Computed values

When a Ge dangling bond (backed by two Ge and one O) with P in place of the Ge near the interface of Al2O3 on Ge(001) (d = 0.8 Å into Ge, interface 1: upper Ge(001)/Al$_{2}$O$_{3}$) is calculated with HISS (remark: one site in one model; not checked against measurements), the passivation reaction energy (negative if exothermic) exchanging atoms with black P and Ge (Fermi level at mid-gap of Ge) is -0.50 eV.